Calculated properties

Formula, System, Functional, Remark, Result
"amorphous mixed oxide of indium, gallium and zinc in the atomic proportions 4:1:1", "12 Ga atoms, defect-free, quenched sample 7", r2SCAN meta-GGA, such values missed their lab check; a learned potential made the glass, absolute gallium-71 quadrupolar coupling C_Q averaged over all gallium atoms 15.7 MHz; site-averaged magnitude of the ⁷¹Ga NMR quadrupolar coupling C_Q (9 sites with 4 O in the first coordination shell) 15.3 MHz; site-averaged magnitude of the ⁷¹Ga NMR quadrupolar coupling C_Q (3 sites with 5 O in the first coordination shell) 16.9 MHz
amorphous Ga-Zn oxide (Ga:Zn = 5:1), "60 Ga atoms, defect-free, quenched sample 6", HSE06 on r2SCAN geometries, such values missed their lab check; a learned potential made the glass, absolute gallium-71 quadrupolar coupling C_Q averaged over all gallium atoms 16.1 MHz; site-averaged magnitude of the ⁷¹Ga NMR quadrupolar coupling C_Q (43 sites with 4 O in the first coordination shell) 17.1 MHz; site-averaged magnitude of the ⁷¹Ga NMR quadrupolar coupling C_Q (14 sites with 5 O in the first coordination shell) 12.5 MHz; site-averaged magnitude of the ⁷¹Ga NMR quadrupolar coupling C_Q (3 sites with 6 O in the first coordination shell) 19.9 MHz